Computed values

We ran r2SCAN meta-GGA on Ti3W4C5 (R-3m) and found that its bulk modulus B is 306 GPa.

When Rh3O4F (Cm) is calculated with r2SCAN meta-GGA, the bulk modulus B is 115 GPa.

We ran DFT-LDA on Sc3Co2Pd4Sn3 (I4/mmm) and found that its bulk modulus B is 159 GPa.

We ran r²SCAN+U on LaCu3AlReTc2O12 (P-1) and found that its bulk modulus B is 227 GPa.

When FeAl2 (Fddd) is calculated with r2SCAN meta-GGA, the bulk modulus B is 116 GPa.

When Pr3Lu3CrSbTe (P-6) is calculated with r2SCAN meta-GGA, the bulk modulus B is 55 GPa.

We ran r2SCAN meta-GGA on LiAt (Fm-3m) and found that its bulk modulus B is 19 GPa.

We ran r2SCAN meta-GGA on FeGe2 (Fm-3m) and found that its bulk modulus B is 84 GPa.